Computed values

the (001) MoCaO4 surface in I4_1/a, no. 88 (8.3 Å slab) was studied in r²SCAN, where its γ_surf equals 0.56 J/m^2. the (010) W3Ge2Si4 surface in C2/m, no. 12 (9.1 Å slab) was studied in LDA, where its γ_surf equals 2.39 J/m^2.